Relaxed structures from a DFT study of Cr on Ga's site in Ga7AlAs8 (F-43m)

They can include metastable forms and reference structures, such as a clean host or a free molecule. Learned potentials proposed many of the starting structures, and made any amorphous part.

A periodic cell (Al4As32CrGa27, charge -2, net moment 5 μB), relaxed in HSE06:
64
Lattice="0 11.3396 0 -11.3396 0 0 0 0 11.3396" pbc="T T T"
Ga -2.835 2.83 0.037
Al -0.006 5.66 0.002
Ga -8.511 8.504 0.037
Al -5.68 11.334 0.002
Cr -0.013 11.327 0.015
As -7.103 1.414 1.415
As -1.432 1.448 1.426
As -9.926 4.237 1.414
As -4.266 4.272 1.416
As -7.067 7.075 1.415
As -1.407 7.106 1.405
As -9.892 9.908 1.426
As -4.235 9.932 1.404
Ga -2.819 0.05 2.814
Ga -5.674 2.828 2.825
Ga -0.044 2.829 2.83
Ga -8.512 5.667 2.824
Ga -2.826 5.687 2.821
Ga -11.289 8.521 2.815
Ga -5.652 8.514 2.821
Ga -8.511 11.296 2.831
As -9.934 1.407 4.243
As -7.095 4.247 4.248
As -1.409 9.93 4.229
As -4.266 1.414 4.259
As -1.42 4.273 4.262
As -9.925 7.074 4.26
As -4.26 7.08 4.255
As -7.066 9.92 4.262
Ga -2.826 8.513 5.648
Ga -5.671 0.006 5.671
Ga -8.517 2.822 5.665
Ga -2.83 2.827 5.668
Ga -11.334 5.669 5.671
Al -5.679 5.661 5.673
Ga -8.512 8.511 5.667
Al -0.006 11.333 5.673
As -7.084 1.412 7.081
As -1.417 1.414 7.095
As -4.253 4.247 7.087
As -9.927 4.256 7.08
As -7.095 7.086 7.086
As -1.422 7.076 7.066
As -9.926 9.922 7.096
As -4.263 9.918 7.067
Ga -8.523 0.043 8.518
Ga -11.297 2.816 8.518
Ga -5.668 2.823 8.513
Ga -8.517 5.671 8.513
Ga -2.831 5.666 8.507
Ga -5.675 8.509 8.506
Ga -0.043 8.507 8.508
Ga -2.833 11.299 8.507
As -9.924 1.415 9.92
As -4.249 1.405 9.93
As -1.417 4.239 9.921
As -7.083 4.256 9.923
As -9.935 7.091 9.93
As -4.264 7.077 9.919
As -7.102 9.921 9.921
As -1.429 9.911 9.891
Ga -8.523 2.817 11.292
Ga -5.671 5.668 11.328
Ga -2.818 8.521 11.286

A periodic cell (Al4As32CrGa27, charge +3), relaxed in HSE06:
64
Lattice="0 11.3396 0 -11.3396 0 0 0 0 11.3396" pbc="T T T"
Ga -8.507 2.835 0.021
Al -11.329 5.663 0.013
Ga -5.657 5.685 0.001
Ga -2.821 8.511 0.011
Cr -0.022 11.31 0.03
As -7.081 1.409 1.408
As -1.375 1.385 1.37
As -4.248 4.226 1.407
As -9.917 4.251 1.421
As -7.104 7.089 1.413
As -1.426 7.073 1.415
As -4.262 9.913 1.415
As -9.948 9.956 1.375
Ga -8.506 0.036 2.833
Ga -11.315 2.841 2.837
Ga -5.677 2.839 2.825
Ga -8.49 5.672 2.843
Ga -2.836 5.683 2.836
Ga -5.657 8.509 2.838
Ga -0.003 8.511 2.836
Ga -2.83 11.336 2.829
As -4.253 1.416 4.243
As -7.082 4.246 4.25
As -1.424 4.243 4.242
As -9.925 7.081 4.242
As -7.106 9.924 4.238
As -9.939 1.413 4.263
As -4.272 7.071 4.252
As -1.427 9.911 4.25
Al -0.008 0.011 5.674
Ga -8.498 2.841 5.66
Ga -2.844 2.851 5.661
Al -5.678 5.665 5.674
Ga -0.002 5.676 5.666
Ga -8.496 8.518 5.673
Ga -2.837 8.498 5.657
Ga -5.658 11.337 5.666
As -7.107 1.413 7.093
As -1.433 1.425 7.077
As -9.926 4.233 7.098
As -4.258 4.26 7.087
As -7.096 7.083 7.077
As -1.416 7.095 7.094
As -9.933 9.923 7.074
As -4.247 9.915 7.084
Ga -2.837 0.025 8.495
Ga -5.652 2.845 8.502
Ga -0.014 2.833 8.502
Ga -8.505 5.691 8.501
Ga -2.819 5.668 8.497
Ga -11.311 8.509 8.503
Ga -5.66 8.502 8.491
Ga -8.498 11.327 8.509
As -4.272 1.396 9.917
As -7.11 4.228 9.915
As -1.416 4.261 9.922
As -9.935 7.07 9.93
As -4.253 7.088 9.915
As -7.084 9.912 9.907
As -10.01 1.332 9.996
As -1.375 9.973 9.954
Ga -2.83 2.834 11.296
Ga -8.501 8.505 11.302
Al -5.674 11.332 11.337

A periodic cell (Al4As32CrGa27, charge -3), relaxed in HSE06 with forces of up to 0.13 eV/Å left:
64
Lattice="0 11.3396 0 -11.3396 0 0 0 0 11.3396" pbc="T T T"
Al -0.004 5.655 0.002
Al -5.67 11.322 0.003
Ga -2.793 2.76 0.051
Ga -8.564 8.535 0.051
As -1.31 1.259 1.31
As -10.069 10.015 1.31
As -7.095 1.396 1.421
As -9.929 4.23 1.42
As -4.24 4.248 1.402
As -7.081 7.082 1.401
As -1.408 7.098 1.408
As -4.23 9.918 1.411
Ga -2.803 0.04 2.801
Ga -5.673 2.824 2.824
Ga -0.051 2.76 2.793
Ga -8.501 5.649 2.827
Ga -2.822 5.666 2.821
Ga -11.288 8.524 2.802
Ga -5.664 8.504 2.819
Ga -8.565 11.272 2.791
As -9.926 1.396 4.247
As -4.251 1.429 4.249
As -1.402 4.248 4.24
As -9.897 7.074 4.247
As -7.078 9.925 4.241
As -1.412 9.917 4.228
As -7.087 4.235 4.255
As -4.251 7.078 4.251
Ga -5.66 0.001 5.659
Ga -8.517 2.81 5.667
Ga -2.826 2.824 5.671
Ga -11.327 5.667 5.658
Al -5.669 5.658 5.668
Ga -8.502 8.499 5.671
Ga -2.82 8.504 5.664
Al -0.004 11.322 5.668
As -7.073 1.411 7.074
As -1.422 1.396 7.094
As -4.255 4.236 7.085
As -9.915 4.254 7.074
As -7.088 7.075 7.086
As -1.402 7.082 7.082
As -9.927 9.905 7.094
As -4.242 9.924 7.078
Ga -11.332 2.829 8.494
Ga -5.666 2.811 8.517
Ga -2.829 5.649 8.501
Ga -8.515 5.663 8.515
Ga -5.673 8.499 8.501
Ga -8.498 11.335 8.497
Ga -0.051 8.535 8.563
Ga -2.79 11.272 8.565
As -4.247 1.396 9.926
As -9.862 1.467 9.86
As -1.422 4.229 9.928
As -7.073 4.255 9.916
As -9.928 7.08 9.928
As -4.248 7.076 9.896
As -7.095 9.905 9.927
As -1.308 10.016 10.069
Cr -11.219 0.108 11.219
Ga -8.495 2.83 11.33
Ga -5.658 5.667 11.327
Ga -2.802 8.525 11.287

A periodic cell (Al4As32CrGa27, charge -3, net moment 4 μB), relaxed in HSE06:
64
Lattice="0 11.3396 0 -11.3396 0 0 0 0 11.3396" pbc="T T T"
Ga -2.823 2.814 0.042
Ga -8.512 8.502 0.042
As -7.093 1.405 1.407
As -1.423 1.426 1.423
As -9.921 4.233 1.407
As -4.253 4.265 1.405
As -7.061 7.074 1.405
As -1.4 7.093 1.399
As -9.899 9.903 1.423
As -4.233 9.926 1.399
Ga -2.817 0.036 2.817
Ga -5.67 2.823 2.819
Ga -0.043 2.813 2.823
Ga -8.503 5.656 2.819
Ga -2.825 5.673 2.824
Ga -11.29 8.508 2.816
Ga -5.652 8.501 2.824
Ga -8.512 11.284 2.823
As -9.923 1.403 4.232
As -7.084 4.242 4.246
As -1.399 9.926 4.232
As -4.253 1.418 4.253
As -1.406 4.265 4.252
As -9.907 7.073 4.253
As -4.254 7.071 4.254
As -7.061 9.92 4.252
Ga -5.659 0.001 5.659
Ga -8.513 2.813 5.664
Ga -2.82 2.823 5.67
Ga -11.325 5.667 5.659
Al -5.675 5.65 5.674
Ga -8.503 8.507 5.67
Ga -2.825 8.502 5.652
Al -11.336 11.33 5.67
As -7.066 1.41 7.066
As -1.407 1.405 7.093
As -4.246 4.242 7.083
As -9.916 4.26 7.065
As -7.084 7.079 7.083
As -1.406 7.074 7.061
As -9.922 9.919 7.093
As -4.252 9.92 7.061
Ga -8.506 0.035 8.505
Ga -11.29 2.82 8.505
Ga -5.664 2.812 8.512
Ga -8.513 5.662 8.513
Ga -2.82 5.656 8.502
Ga -5.671 8.506 8.502
Ga -0.043 8.502 8.512
Ga -2.824 11.284 8.512
As -9.89 1.435 9.891
As -4.233 1.403 9.923
As -1.407 4.232 9.921
As -7.065 4.26 9.915
As -9.923 7.092 9.923
As -4.254 7.073 9.906
As -7.093 9.919 9.921
As -1.424 9.903 9.899
Cr -11.318 0.007 11.317
Ga -8.505 2.821 11.29
Al -11.336 5.655 11.335
Ga -5.659 5.667 11.324
Ga -2.818 8.508 11.289
Al -5.671 11.33 11.335

A periodic cell (Al4As32CrGa27, charge +3, net moment 4 μB), relaxed in HSE06:
64
Lattice="0 11.3396 0 -11.3396 0 0 0 0 11.3396" pbc="T T T"
Al -5.678 0 -0.001
Ga -8.505 2.834 0.005
Al 0 5.662 -0.001
Ga -2.839 8.5 0.003
Cr -0.045 11.295 0.035
As -7.083 1.423 1.418
As -1.422 1.445 1.42
As -4.254 4.249 1.423
As -9.917 4.257 1.418
As -7.091 7.086 1.423
As -1.419 7.08 1.415
As -9.895 9.918 1.419
As -4.26 9.92 1.415
Ga -8.484 0.035 2.845
Ga -5.67 2.843 2.831
Ga -11.305 2.856 2.845
Ga -8.497 5.67 2.831
Ga -2.836 5.689 2.83
Ga -5.651 8.504 2.83
Ga -0.005 8.501 2.834
Ga -2.839 11.335 2.834
As -9.93 1.41 4.267
As -4.256 1.419 4.252
As -7.092 4.248 4.254
As -1.43 4.251 4.251
As -9.921 7.084 4.252
As -4.266 7.074 4.262
As -7.089 9.91 4.251
As -1.418 9.922 4.253
Ga -2.834 8.506 5.646
Ga -5.665 0.004 5.664
Al 0 -0.001 5.673
Ga -8.501 2.839 5.659
Ga -2.836 2.843 5.668
Ga -11.336 5.675 5.664
Al -5.678 5.662 5.67
Ga -8.496 8.504 5.668
As -7.1 1.414 7.095
As -1.421 1.422 7.077
As -9.926 4.239 7.095
As -4.261 4.251 7.084
As -7.089 7.079 7.084
As -1.431 7.087 7.087
As -9.918 9.919 7.077
As -4.253 9.909 7.087
Ga -2.849 0.037 8.481
Ga -5.663 2.84 8.495
Ga -0.009 2.833 8.503
Ga -8.5 5.677 8.495
Ga -2.835 5.667 8.493
Ga -11.303 8.49 8.481
Ga -5.673 8.505 8.493
Ga -8.507 11.33 8.503
As -4.274 1.41 9.925
As -7.099 4.241 9.92
As -1.421 4.257 9.915
As -9.93 7.066 9.925
As -4.255 7.085 9.914
As -7.083 9.92 9.915
As -1.427 9.912 9.886
As -9.971 1.369 9.968
Ga -2.848 2.853 11.3
Ga -5.665 5.675 11.33
Ga -8.487 8.492 11.3

A periodic cell (Al4As32CrGa27, charge -3, net moment 6 μB), relaxed in HSE06:
64
Lattice="0 11.3396 0 -11.3396 0 0 0 0 11.3396" pbc="T T T"
Ga -2.836 2.827 0.041
Al -0.006 5.664 0.001
Ga -8.513 8.504 0.041
Al -5.676 11.334 0.001
Cr -0.008 11.331 0.004
As -7.097 1.413 1.411
As -1.433 1.443 1.429
As -9.927 4.243 1.411
As -4.264 4.271 1.414
As -7.069 7.076 1.414
As -1.411 7.1 1.406
As -9.897 9.907 1.429
As -4.24 9.929 1.407
Ga -2.827 0.044 2.822
Ga -5.68 2.831 2.828
Ga -0.045 2.826 2.832
Ga -8.509 5.66 2.828
Ga -2.833 5.678 2.829
Ga -11.296 8.513 2.822
Ga -5.662 8.507 2.829
Ga -8.513 11.294 2.832
As -9.93 1.41 4.24
As -1.411 9.929 4.235
As -4.264 1.426 4.259
As -7.09 4.25 4.255
As -1.418 4.271 4.259
As -9.914 7.076 4.26
As -4.257 7.082 4.254
As -7.069 9.922 4.259
Ga -5.671 0.007 5.666
Ga -8.52 2.82 5.668
Ga -2.832 2.83 5.675
Ga -11.333 5.669 5.667
Al -5.678 5.662 5.673
Ga -8.51 8.508 5.675
Ga -2.833 8.507 5.658
Al -0.006 11.334 5.671
As -7.076 1.419 7.073
As -1.414 1.412 7.093
As -4.26 4.25 7.084
As -9.921 4.264 7.073
As -7.09 7.08 7.084
As -1.418 7.076 7.065
As -9.927 9.925 7.093
As -4.264 9.922 7.065
Ga -8.516 0.041 8.512
Ga -11.299 2.823 8.512
Ga -5.671 2.82 8.516
Ga -8.52 5.669 8.516
Ga -2.833 5.659 8.504
Ga -5.68 8.507 8.505
Ga -0.046 8.504 8.509
Ga -2.836 11.294 8.509
As -9.916 1.425 9.912
As -4.244 1.409 9.926
As -1.415 4.243 9.923
As -7.076 4.263 9.916
As -9.93 7.096 9.926
As -4.264 7.076 9.909
As -7.097 9.925 9.923
As -1.433 9.907 9.893
Ga -8.516 2.824 11.294
Ga -5.671 5.669 11.329
Ga -2.827 8.513 11.292

A periodic cell (Al4As32CrGa27, charge +1, net moment 2 μB), relaxed in DD-RSH-CAM with forces of up to 0.12 eV/Å left:
64
Lattice="0 11.3396 0 -11.3396 0 0 0 0 11.3396" pbc="T T T"
Al -0.015 5.67 0.007
Al -5.669 11.325 0.009
Cr -0.068 11.272 0.056
As -7.073 1.42 1.402
As -9.92 4.269 1.402
As -4.254 4.264 1.417
As -7.075 7.086 1.416
As -1.413 7.098 1.412
As -4.241 9.924 1.411
As -1.456 1.485 1.454
As -9.855 9.884 1.454
Ga -8.478 0.041 2.849
Ga -2.85 0.01 2.845
Ga -5.67 2.842 2.828
Ga -11.299 2.862 2.848
Ga -8.496 5.669 2.828
Ga -2.831 5.685 2.828
Ga -11.33 8.491 2.846
Ga -5.655 8.508 2.828
As -1.419 4.265 4.25
As -1.417 9.925 4.237
As -9.936 1.404 4.27
As -4.268 1.426 4.262
As -7.081 4.257 4.255
As -9.914 7.071 4.26
As -4.259 7.081 4.256
As -7.076 9.919 4.25
Ga -5.688 0.025 5.681
Ga -8.502 2.836 5.667
Ga -2.831 2.842 5.663
Ga -11.315 5.653 5.682
Al -5.671 5.669 5.67
Ga -8.499 8.507 5.663
Ga -2.832 8.509 5.653
Al -0.015 11.324 5.667
As -7.106 1.423 7.105
As -1.406 1.423 7.069
As -9.917 4.231 7.103
As -4.256 4.255 7.078
As -7.085 7.084 7.079
As -1.42 7.082 7.07
As -9.916 9.933 7.071
As -4.258 9.921 7.07
Ga -8.525 0.009 8.522
Ga -2.851 0.039 8.472
Ga -11.331 2.814 8.522
Ga -5.671 2.838 8.5
Ga -8.503 5.669 8.499
Ga -2.834 5.672 8.494
Ga -11.301 8.487 8.472
Ga -5.668 8.506 8.493
As -1.462 9.877 9.847
As -4.271 1.404 9.928
As -7.109 4.232 9.914
As -1.409 4.265 9.912
As -9.934 7.07 9.93
As -4.269 7.072 9.914
As -7.073 9.932 9.912
As -9.974 1.366 9.973
Ga -8.525 2.817 11.33
Ga -2.852 2.861 11.296
Ga -5.687 5.652 11.315
Ga -8.478 8.49 11.296
Ga -2.85 8.489 11.328

A periodic cell (Al4As32CrGa27, net moment 3 μB), relaxed in DD-RSH-CAM:
64
Lattice="0 11.3396 0 -11.3396 0 0 0 0 11.3396" pbc="T T T"
Al -0.015 5.661 0.013
Ga -2.858 8.482 0
Al -5.678 11.325 0.013
As -7.092 1.417 1.404
As -1.438 1.379 1.433
As -9.922 4.248 1.404
As -4.254 4.245 1.409
As -7.096 7.086 1.409
As -1.423 7.082 1.422
As -9.96 9.902 1.433
As -4.257 9.916 1.422
Ga -8.519 0.008 2.823
Ga -11.332 2.821 2.822
Ga -5.672 2.828 2.828
Ga -8.511 5.667 2.828
Ga -2.84 5.662 2.833
Ga -5.678 8.5 2.833
Ga -0.003 8.483 2.855
Ga -2.858 11.337 2.855
As -1.414 4.246 4.248
As -7.084 4.255 4.244
As -7.094 9.925 4.248
As -9.937 1.403 4.263
As -4.265 1.417 4.262
As -9.922 7.075 4.261
As -4.261 7.079 4.255
As -1.425 9.916 4.255
Ga -5.673 0.006 5.671
Ga -8.505 2.835 5.657
Ga -2.832 2.83 5.668
Ga -11.333 5.668 5.671
Al -5.675 5.665 5.667
Ga -8.51 8.507 5.668
Ga -2.839 8.501 5.673
Al -0.014 11.326 5.671
As -7.074 1.432 7.073
As -1.408 1.416 7.084
As -9.909 4.265 7.073
As -4.251 4.259 7.077
As -7.081 7.089 7.077
As -1.416 7.089 7.093
As -9.924 9.932 7.084
As -4.251 9.924 7.093
Ga -8.488 0.023 8.481
Ga -2.828 0.012 8.515
Ga -5.659 2.837 8.501
Ga -11.316 2.851 8.481
Ga -8.504 5.681 8.501
Ga -2.831 5.664 8.508
Ga -11.328 8.511 8.515
Ga -5.676 8.509 8.507
As -4.27 1.402 9.936
As -9.875 1.464 9.868
As -1.405 4.247 9.919
As -7.076 4.264 9.905
As -9.939 7.069 9.937
As -4.263 7.078 9.914
As -7.092 9.935 9.92
As -1.44 9.899 9.951
Cr -11.317 0.023 11.31
Ga -2.827 2.821 11.328
Ga -8.489 2.851 11.311
Ga -5.672 5.668 11.327
Ga -8.519 8.513 11.327

A periodic cell (Al4As32CrGa27, charge -1, net moment 4 μB), relaxed in DD-RSH-CAM:
64
Lattice="0 11.3396 0 -11.3396 0 0 0 0 11.3396" pbc="T T T"
Ga -2.811 2.813 0.031
Al -0.008 5.66 0.004
Ga -8.535 8.523 0.02
Al -5.68 11.332 0.004
As -7.098 1.413 1.408
As -9.924 4.25 1.41
As -4.255 4.253 1.414
As -7.086 7.093 1.409
As -1.412 7.092 1.407
As -9.942 9.92 1.449
As -4.236 9.934 1.402
As -1.406 1.45 1.496
Ga -2.835 0.028 2.842
Ga -5.674 2.828 2.824
Ga -8.506 5.673 2.822
Ga -2.836 5.68 2.824
Ga -11.323 8.497 2.844
Ga -5.66 8.514 2.817
Ga -8.518 11.324 2.834
Ga -0.009 2.864 2.869
As -7.085 4.256 4.246
As -7.077 9.924 4.247
As -9.929 1.412 4.267
As -4.269 1.417 4.26
As -1.429 4.278 4.268
As -9.92 7.074 4.259
As -4.274 7.074 4.252
As -1.418 9.923 4.251
Ga -5.671 -0.001 5.667
Ga -8.5 2.833 5.668
Ga -2.832 2.827 5.668
Ga -11.335 5.669 5.666
Al -5.679 5.661 5.675
Ga -8.508 8.512 5.66
Ga -2.843 8.501 5.655
Al -0.008 11.332 5.675
As -7.069 1.421 7.078
As -1.413 1.415 7.091
As -4.253 4.248 7.083
As -9.911 4.269 7.073
As -7.091 7.089 7.08
As -1.434 7.061 7.059
As -9.923 9.925 7.085
As -4.266 9.913 7.076
Ga -8.505 0.035 8.494
Ga -11.305 2.844 8.489
Ga -5.654 2.824 8.517
Ga -8.505 5.676 8.513
Ga -2.836 5.66 8.511
Ga -5.68 8.507 8.51
Ga -0.018 8.469 8.466
Ga -2.831 11.307 8.499
As -4.241 1.396 9.94
As -9.892 1.454 9.884
As -1.412 4.239 9.923
As -7.071 4.261 9.92
As -9.936 7.082 9.931
As -4.27 7.073 9.918
As -1.437 9.843 9.855
As -7.102 9.929 9.923
Ga -8.505 2.84 11.303
Ga -5.67 5.669 11.338
Ga -2.836 8.496 11.302
Cr -0.041 11.337 11.323

A periodic cell (Al4As32CrGa27, charge -2, net moment 5 μB), relaxed in DD-RSH-CAM:
64
Lattice="0 11.3396 0 -11.3396 0 0 0 0 11.3396" pbc="T T T"
Ga -2.837 2.833 0.038
Al -0.007 5.659 0.004
Ga -8.508 8.502 0.038
Al -5.681 11.333 0.003
Cr -0.012 11.328 0.015
As -7.101 1.412 1.413
As -1.438 1.456 1.431
As -9.927 4.239 1.412
As -4.267 4.273 1.417
As -7.065 7.073 1.416
As -1.405 7.106 1.402
As -9.884 9.902 1.431
As -4.234 9.934 1.401
Ga -2.82 0.053 2.815
Ga -5.673 2.828 2.825
Ga -0.045 2.832 2.833
Ga -8.513 5.668 2.824
Ga -2.825 5.687 2.821
Ga -11.286 8.519 2.816
Ga -5.652 8.514 2.821
Ga -8.509 11.295 2.833
As -9.937 1.404 4.246
As -7.092 4.249 4.25
As -1.407 9.933 4.228
As -4.267 1.414 4.26
As -1.421 4.275 4.264
As -9.925 7.073 4.261
As -4.263 7.077 4.258
As -7.064 9.919 4.263
Ga -2.826 8.514 5.648
Ga -5.671 0.007 5.672
Ga -8.518 2.822 5.665
Ga -2.83 2.827 5.667
Ga -11.333 5.668 5.671
Al -5.68 5.66 5.674
Ga -8.513 8.511 5.666
Al -0.007 11.332 5.673
As -7.084 1.413 7.081
As -1.415 1.413 7.093
As -4.255 4.249 7.085
As -9.927 4.256 7.08
As -7.092 7.084 7.084
As -1.423 7.075 7.065
As -9.927 9.924 7.094
As -4.264 9.917 7.065
Ga -8.522 0.043 8.517
Ga -11.296 2.817 8.517
Ga -5.668 2.822 8.513
Ga -8.518 5.671 8.513
Ga -2.831 5.667 8.508
Ga -5.674 8.509 8.507
Ga -0.044 8.505 8.505
Ga -2.835 11.297 8.505
As -9.919 1.42 9.914
As -4.251 1.402 9.934
As -1.415 4.241 9.922
As -7.083 4.256 9.922
As -9.938 7.088 9.933
As -4.265 7.077 9.92
As -7.099 9.923 9.923
As -1.434 9.907 9.884
Ga -8.522 2.818 11.291
Ga -5.672 5.668 11.328
Ga -2.819 8.52 11.283

A periodic cell (Al4As32CrGa27, charge +3), relaxed in DD-RSH-CAM:
64
Lattice="0 11.3396 0 -11.3396 0 0 0 0 11.3396" pbc="T T T"
Al -11.333 5.671 0.014
Al -5.667 11.334 0.001
Cr -0.121 11.212 0.139
As -7.077 1.414 1.396
As -1.404 1.452 1.395
As -4.251 4.242 1.41
As -9.913 4.259 1.404
As -7.09 7.087 1.418
As -1.416 7.09 1.405
As -9.884 9.936 1.405
As -4.248 9.922 1.404
Ga -8.475 0.046 2.847
Ga -2.829 0.017 2.83
Ga -5.676 2.846 2.822
Ga -11.3 2.868 2.846
Ga -8.488 5.671 2.837
Ga -2.826 5.697 2.826
Ga -11.322 8.51 2.838
Ga -5.645 8.52 2.829
As -4.265 1.421 4.25
As -1.429 4.257 4.245
As -4.273 7.069 4.25
As -7.088 9.921 4.245
As -1.419 9.921 4.238
As -9.937 1.412 4.262
As -7.082 4.247 4.253
As -9.919 7.073 4.251
Ga -2.832 8.507 5.644
Ga -5.672 0.01 5.68
Al -0.003 0.007 5.667
Ga -8.498 2.841 5.668
Ga -2.838 2.856 5.663
Ga -11.332 5.665 5.679
Al -5.675 5.666 5.67
Ga -8.489 8.516 5.671
As -7.119 1.411 7.107
As -1.418 1.426 7.068
As -9.931 4.221 7.108
As -4.265 4.26 7.086
As -7.093 7.075 7.074
As -1.424 7.09 7.077
As -9.926 9.929 7.064
As -4.253 9.91 7.072
Ga -8.535 0.014 8.541
Ga -2.845 0.036 8.468
Ga -11.326 2.802 8.54
Ga -5.66 2.842 8.501
Ga -8.502 5.68 8.5
Ga -2.82 5.67 8.493
Ga -11.305 8.498 8.471
Ga -5.662 8.504 8.488
As -4.27 1.397 9.919
As -7.121 4.22 9.919
As -1.404 4.267 9.916
As -9.94 7.072 9.925
As -4.258 7.082 9.909
As -7.076 9.927 9.902
As -1.387 9.954 9.893
As -10.058 1.278 10.043
Ga -8.542 2.8 11.329
Ga -2.841 2.861 11.282
Ga -5.667 5.673 11.328
Ga -8.476 8.497 11.283
Ga -2.817 8.516 11.327

A periodic cell (Al4As32CrGa27, charge -3), relaxed in DD-RSH-CAM:
64
Lattice="0 11.3396 0 -11.3396 0 0 0 0 11.3396" pbc="T T T"
Ga -2.821 2.804 0.026
Ga -8.521 8.507 0.026
As -7.084 1.406 1.399
As -1.398 1.381 1.398
As -9.919 4.242 1.398
As -4.242 4.255 1.401
As -7.073 7.081 1.4
As -1.4 7.084 1.399
As -9.946 9.928 1.396
As -4.243 9.926 1.401
Ga -2.83 0.012 2.83
Ga -5.673 2.823 2.823
Ga -0.023 2.805 2.815
Ga -8.502 5.65 2.825
Ga -2.83 5.665 2.828
Ga -11.315 8.498 2.83
Ga -5.664 8.496 2.828
Ga -8.521 11.302 2.814
As -9.923 1.402 4.239
As -4.25 1.426 4.247
As -1.4 4.255 4.238
As -9.901 7.076 4.245
As -7.072 9.926 4.24
As -1.404 9.924 4.246
As -7.076 4.247 4.253
As -4.255 7.073 4.254
Ga -8.514 2.813 5.667
Ga -2.821 2.822 5.669
Ga -11.329 5.666 5.66
Al -5.672 5.654 5.67
Ga -8.504 8.503 5.668
Ga -2.831 8.493 5.669
Al -11.337 11.328 5.668
Ga -5.66 11.336 5.66
As -7.065 1.419 7.067
As -1.401 1.403 7.084
As -4.249 4.247 7.071
As -9.909 4.261 7.068
As -7.077 7.079 7.071
As -1.402 7.08 7.076
As -9.92 9.926 7.083
As -4.245 9.924 7.074
Ga -8.5 0.02 8.501
Ga -11.307 2.824 8.501
Ga -5.662 2.815 8.51
Ga -2.826 5.647 8.504
Ga -8.511 5.667 8.508
Ga -5.676 8.501 8.504
Ga -0.025 8.509 8.52
Ga -2.817 11.299 8.521
As -9.898 1.427 9.904
As -4.239 1.401 9.923
As -1.4 4.24 9.924
As -7.063 4.265 9.904
As -9.925 7.088 9.924
As -4.247 7.078 9.896
As -7.085 9.926 9.922
As -1.396 9.928 9.947
Cr -11.314 0.012 11.317
Ga -8.494 2.831 11.302
Al -11.337 5.657 11.336
Ga -5.658 5.667 11.327
Ga -2.83 8.498 11.311
Al -5.669 11.329 11.337

A periodic cell (Al4As32CrGa27, charge -3, net moment 4 μB), relaxed in DD-RSH-CAM:
64
Lattice="0 11.3396 0 -11.3396 0 0 0 0 11.3396" pbc="T T T"
Ga -2.825 2.818 0.036
Ga -8.507 8.502 0.036
As -7.085 1.405 1.406
As -1.431 1.442 1.429
As -9.92 4.241 1.406
As -4.25 4.264 1.405
As -7.063 7.073 1.404
As -1.397 7.091 1.397
As -9.885 9.894 1.429
As -4.236 9.929 1.398
Ga -2.817 0.039 2.816
Ga -5.669 2.828 2.821
Ga -0.037 2.818 2.824
Ga -8.497 5.655 2.823
Ga -2.824 5.674 2.823
Ga -11.289 8.51 2.817
Ga -5.654 8.501 2.822
Ga -8.508 11.287 2.823
As -9.927 1.397 4.237
As -1.405 4.265 4.249
As -1.399 9.929 4.236
As -4.256 1.418 4.255
As -7.08 4.244 4.258
As -9.909 7.07 4.253
As -4.253 7.074 4.253
As -7.061 9.921 4.25
Ga -5.661 0.001 5.66
Ga -8.516 2.811 5.665
Ga -2.821 2.828 5.667
Ga -11.325 5.665 5.66
Al -5.672 5.655 5.67
Ga -8.499 8.504 5.667
Ga -2.823 8.502 5.655
Al -11.337 11.328 5.67
As -7.067 1.41 7.068
As -1.406 1.405 7.084
As -4.257 4.244 7.078
As -9.917 4.259 7.069
As -7.081 7.071 7.079
As -1.405 7.073 7.063
As -9.919 9.921 7.084
As -4.252 9.92 7.062
Ga -8.507 0.036 8.507
Ga -11.292 2.819 8.506
Ga -5.664 2.811 8.515
Ga -8.515 5.664 8.514
Ga -2.824 5.654 8.497
Ga -5.669 8.503 8.498
Ga -0.038 8.502 8.506
Ga -2.824 11.287 8.507
As -9.893 1.434 9.894
As -4.237 1.396 9.926
As -1.405 4.241 9.92
As -7.069 4.259 9.915
As -9.929 7.089 9.927
As -4.254 7.071 9.908
As -7.085 9.921 9.919
As -1.43 9.894 9.885
Ga -8.505 2.82 11.292
Al -11.337 5.655 11.337
Ga -5.66 5.665 11.324
Ga -2.817 8.509 11.289
Cr -11.331 11.335 11.33
Al -5.671 11.328 11.337

A periodic cell (Al4As32CrGa27, charge +3, net moment 4 μB), relaxed in DD-RSH-CAM with forces of up to 0.10 eV/Å left:
64
Lattice="0 11.3396 0 -11.3396 0 0 0 0 11.3396" pbc="T T T"
Al -0.01 5.671 0.004
Al -5.669 11.329 0.004
Cr -0.068 11.272 0.058
As -7.076 1.418 1.405
As -9.921 4.264 1.405
As -4.257 4.258 1.42
As -7.081 7.082 1.42
As -1.418 7.095 1.413
As -4.244 9.922 1.413
As -1.46 1.488 1.459
As -9.852 9.88 1.459
Ga -8.476 0.044 2.845
Ga -2.843 0.012 2.841
Ga -5.67 2.845 2.825
Ga -11.296 2.864 2.845
Ga -8.495 5.67 2.825
Ga -2.827 5.69 2.824
Ga -11.327 8.496 2.841
Ga -5.65 8.513 2.824
As -1.419 9.921 4.242
As -9.936 1.403 4.271
As -4.269 1.424 4.264
As -7.085 4.255 4.257
As -1.423 4.258 4.252
As -9.916 7.071 4.264
As -4.262 7.078 4.256
As -7.082 9.917 4.252
Ga -2.829 8.511 5.647
Ga -5.68 0.022 5.674
Ga -8.501 2.839 5.66
Ga -2.828 2.844 5.665
Ga -11.318 5.66 5.674
Al -5.67 5.67 5.669
Ga -8.496 8.512 5.665
Al -0.01 11.33 5.667
As -7.111 1.418 7.105
As -1.411 1.42 7.074
As -9.922 4.229 7.105
As -4.26 4.252 7.083
As -7.088 7.08 7.083
As -1.423 7.08 7.074
As -9.92 9.929 7.074
As -4.26 9.917 7.074
Ga -8.522 0.011 8.519
Ga -2.849 0.041 8.471
Ga -11.328 2.817 8.519
Ga -5.665 2.838 8.498
Ga -8.502 5.675 8.498
Ga -2.829 5.672 8.492
Ga -11.299 8.491 8.471
Ga -5.668 8.511 8.492
As -1.466 9.874 9.844
As -4.272 1.404 9.931
As -7.111 4.229 9.918
As -1.411 4.262 9.914
As -9.936 7.068 9.931
As -4.271 7.069 9.914
As -7.078 9.928 9.914
As -9.975 1.365 9.973
Ga -8.522 2.818 11.327
Ga -2.847 2.863 11.295
Ga -5.68 5.659 11.317
Ga -8.477 8.493 11.295
Ga -2.845 8.495 11.323
